First-principles data

* Ta3NbRu4 [I4/mmm], at 16 GPa: r2SCAN N(E) within ~0.2 eV of EF 0.774 states/eV per atom
* AgCu2Sn [F-43m], on the lattice of AgCu2Ga: PBE N(E) within ~0.2 eV of EF 0.206 states/eV per atom, avg. Fermi velocity vF 12.82 10⁵ m/s
* HfNiSi2 [P4/mmm]: PBE N(E) within ~0.2 eV of EF 0.479 states/eV per atom, avg. Fermi velocity vF 5.077 10⁵ m/s
* CuBiSe2 [R3m]: TPSS N(E) within ~0.2 eV of EF 0.362 states/eV per atom, avg. Fermi velocity vF 3.355 10⁵ m/s